WC gives CsPbI₂Br (Pmmm) (relaxed from Pmmm) (remark: doubtful: it includes the strain energy of another functional's geometry) an E_form of -1.22 eV atom⁻¹.
r2SCAN+rVV10 predicts that Zr2S3Se (P3m1) (on the lattice of Mo2S3Se) has an electronic density of states near the Fermi level (within about 0.2 eV) of 0.372 states/eV per atom.
HSE06@PBE predicts that InGaO₃ (R32) ((0001) plane strained biaxially by -2.4%) has a theoretical minimum vertical band gap of 3.164 eV. In the lab, unstrained InGaO3 (β-Ga2O3 type, C2/m) shows a band gap of 3.3 eV (approximate).
SCAN gives Hf₃NbFe₈ (P3m1) a magnetic moment per atom of 1.23 μB/atom.